DFT results

We ran GGA-PBEsol on LiAgTa2Se6 in R3 (remark: without LO-TO splitting) and found that its highest phonon wavenumber at q = 0 (without LO–TO splitting) is 298 1/cm.
When W2Nb in Cmmm (on the lattice of W2Re) is calculated with PET-OMat-S (machine-learned potential) (remark: without LO-TO splitting), the highest phonon wavenumber at q = 0 (without LO–TO splitting) is 284 1/cm.